DFT results

## La3Pt2NiZnSn2 (space group Amm2), (1 1 0) surface, 7.8 Å film
HSE06 results
remark: doubtful: the average over energy may be far from the value at the Fermi level itself, and can even change the other way
density of electronic states g(E) within roughly 0.2 eV on either side of the Fermi level: 0.365 states/eV per atom

## CaAuSb (space group P6_3mc)
AM05 results
density of electronic states g(E) within roughly 0.2 eV on either side of the Fermi level: 0.056 states/eV per atom

## Ta10Ge7 (space group P-31m), (10-11) surface, 8.4 Å film
LDA results
density of electronic states g(E) within roughly 0.2 eV on either side of the Fermi level: 0.543 states/eV per atom

## BaCuSn3 (space group I4mm)
r2SCAN results
density of electronic states g(E) within roughly 0.2 eV on either side of the Fermi level: 0.238 states/eV per atom

## Zr2PdAl (space group P4/mmm)
LDA results
density of electronic states g(E) within roughly 0.2 eV on either side of the Fermi level: 0.733 states/eV per atom

## Co2Pd2Ni (space group R3m)
r2SCAN results
density of electronic states g(E) within roughly 0.2 eV on either side of the Fermi level: 1.043 states/eV per atom
spin polarization near E_F: -66.71 %
largest single-site spin moment (m_max): 1.987 μB

## Pt3PdNi4 (space group P4mm), (1 1 0) surface, 3.8 Å film
PBEsol results
density of electronic states g(E) within roughly 0.2 eV on either side of the Fermi level: 1.689 states/eV per atom
spin polarization near E_F: -47.78 %
largest single-site spin moment (m_max): 0.842 μB

## HfNbMnCo (space group F-43m)
r2SCAN results
density of electronic states g(E) within roughly 0.2 eV on either side of the Fermi level: 0.493 states/eV per atom
mean Fermi speed: 3.697 10⁵ m/s
spin polarization near E_F: 61.79 %
largest single-site spin moment (m_max): 1.409 μB

## Ta4SnC2P, slab model of the (11-20) surface, about 8 Å thick (on the ordered crystal's own axes)
optB88-vdW results
density of electronic states g(E) within roughly 0.2 eV on either side of the Fermi level: 0.579 states/eV per atom

## Mg3Si2, slab model of the (100) surface, about 8 Å thick, with In for the outermost Mg
TM results
density of electronic states g(E) within roughly 0.2 eV on either side of the Fermi level: 0.325 states/eV per atom

## RhZnSb (space group F-43m), (1 1 0) surface, 17.1 Å film
HSE06 results
density of electronic states g(E) within roughly 0.2 eV on either side of the Fermi level: 0.427 states/eV per atom

## CrCoB (space group Fmmm), (110) surface, 5.3 Å film
r2SCAN results
remark: doubtful
density of electronic states g(E) within roughly 0.2 eV on either side of the Fermi level: 0.642 states/eV per atom
spin polarization near E_F: -0.21 %

## Hf4GaSnN2 (space group P-6m2)
HSE06 results
density of electronic states g(E) within roughly 0.2 eV on either side of the Fermi level: 0.320 states/eV per atom

## Ti4NbRu5 (space group P4/mmm)
r2SCAN results
density of electronic states g(E) within roughly 0.2 eV on either side of the Fermi level: 0.369 states/eV per atom

## CaAu3Zn3, slab model of the (0001) surface, about 10 Å thick (on the ordered crystal's own axes)
HSE06 results
density of electronic states g(E) within roughly 0.2 eV on either side of the Fermi level: 0.274 states/eV per atom

## Cu3Al (space group P3m1), (11-20) surface, 5.3 Å film
PBEsol results
density of electronic states g(E) within roughly 0.2 eV on either side of the Fermi level: 0.393 states/eV per atom